First-principles data

Cd5S3SeTe [Imm2], (100) surface, 6.4 Å film | GGA-PBEsol | surface energy per unit area: 0.38 J/m2
orthorhombic YWB$_{4}$ (010) [Pbam], d$_{slab}$ = 17.4 Å | r²SCAN | surface energy per unit area: 2.69 J/m2
PtTe5 [P2/m], (100) surface, 10.2 Å film | HSE06 (remark: doubtful: it includes the strain energy of another functional's geometry) | surface energy per unit area: 0.25 J/m2
L12 TaIr3 [Pm-3m], (311) surface, 7.0 Å film | LDA (remark: doubtful: it includes the strain energy of another functional's geometry) | surface energy per unit area: 4.29 J/m2
monoclinic Y$_{2}$Pd$_{2}$Cu$_{3}$ (100) [C2/m], d$_{slab}$ = 4.4 Å | SG4 (remark: doubtful: it includes the strain energy of another functional's geometry) | surface energy per unit area: 1.35 J/m2
rhombohedral Ta$_{2}$Nb$_{5}$ (0001) [R$\bar{3}$m], d$_{slab}$ = 6.6 Å | r2SCAN+SOC | surface energy per unit area: 2.92 J/m2
monoclinic NaRuPb$_{2}$O$_{6}$ (001) [P2$_{1}$/c], d$_{slab}$ = 16.1 Å | r²SCAN | surface energy per unit area: 0.65 J/m2
tetragonal TiNi$_{4}$ (110) [I4/m], d$_{slab}$ = 11.9 Å | MACE-MPA-0 (machine-learned potential) | surface energy per unit area: 2.41 J/m2
rhombohedral Hf$_{2}$GaN (11$\bar{2}$0) [R3m], d$_{slab}$ = 7.9 Å | PET-MAD-S 1.6 (machine-learned potential) | surface energy per unit area: 2.06 J/m2
hexagonal ordered CaCuAs$_{0.5}$Sb$_{0.5}$ (11$\bar{2}$0) [P$\bar{6}$m2], d$_{slab}$ = 8.6 Å | HSE06 (remark: doubtful: it includes the strain energy of another functional's geometry) | surface energy per unit area: 0.88 J/m2
rhombohedral SrNiGe$_{2}$ (11$\bar{2}$0) [R$\bar{3}$m], d$_{slab}$ = 6.0 Å | r²SCAN | surface energy per unit area: 0.89 J/m2
tetragonal CoPt$_{2}$Cu (100) [I4/mmm], d$_{slab}$ = 7.6 Å | GGA-PBEsol | surface energy per unit area: 2.34 J/m2
tetragonal SrAuAs (110) [I4$_{1}$md], d$_{slab}$ = 12.4 Å | MACE-MPA-0 (machine-learned potential) | surface energy per unit area: 0.58 J/m2
orthorhombic CsO$_{4}$I (001) [Pnma], d$_{slab}$ = 14.4 Å | GGA-PBEsol | surface energy per unit area: 0.09 J/m2
CsCl-type LuCd [Pm-3m], (110) surface, 15.3 Å film | vdW-DF-cx (remark: doubtful: it includes the strain energy of another functional's geometry) | surface energy per unit area: 1.29 J/m2
orthorhombic V$_{3}$SiC (001) [Pnma], d$_{slab}$ = 5.6 Å | r²SCAN | surface energy per unit area: 2.95 J/m2
rock-salt GaP [Fm-3m], (001) surface, 12.7 Å film | CHGNet 0.3.0 (machine-learned potential) | surface energy per unit area: 0.04 J/m2; vs experimental value: GaP (zinc-blende, F-43m): surface energy = 1.9 J/m² ((110) face)
tetragonal MgHfZrPd (110) [P4mm], d$_{slab}$ = 9.2 Å | r2SCAN+SOC (remark: doubtful: it includes the strain energy of another functional's geometry) | surface energy per unit area: 1.64 J/m2
tetragonal NaLi$_{2}$CrO$_{4}$ (100) [I$\bar{4}$2m], d$_{slab}$ = 12.5 Å | HSE06 (remark: doubtful: it includes the strain energy of another functional's geometry) | surface energy per unit area: 0.67 J/m2
La3Ga2Ge4 [C2/m], (110) surface, 12.0 Å film | r²SCAN | surface energy per unit area: 0.76 J/m2
rhombohedral Sc$_{4}$RhInGa$_{2}$ (11$\bar{2}$0) [R$\bar{3}$m], d$_{slab}$ = 7.1 Å | GGA-PBEsol | surface energy per unit area: 1.24 J/m2
Sr5AgO6 [C2/m], (010) surface, 5.3 Å film | MACE-MPA-0 (machine-learned potential) | surface energy per unit area: 1.17 J/m2
Pb3S2Se [C2/c], (010) surface, 6.3 Å film | PET-MAD-S 1.6 (machine-learned potential) | surface energy per unit area: 0.62 J/m2
LaPt2Ge [Pnma], (100) surface, 3.8 Å film | r2SCAN+SOC (remark: doubtful: it includes the strain energy of another functional's geometry) | surface energy per unit area: 1.18 J/m2